DFT results

trigonal magnesium lead zinc selenide (MgPb2Zn3Se6) in P31m by PBE (remark: doubtful: it includes the strain energy of another functional's geometry) -> heat of formation -0.58 eV/atom